First-principles data

crystal; symmetry; method; result
Co1 Fe6 Ga1 Rh2 Ru2; P2/m, No. 10; r2SCAN; "theoretical density 9.37 g cm⁻³; cohesive energy 5.10 eV atom⁻¹; N(E_F) 0.408 per eV per atom"
La5YGe4; Cc; r2SCAN; "theoretical density 5.97 g cm⁻³; E_hull (compound itself excluded from the hull) 45 meV atom⁻¹; cohesive energy 4.81 eV atom⁻¹; N(E_F) 0.24 per eV per atom"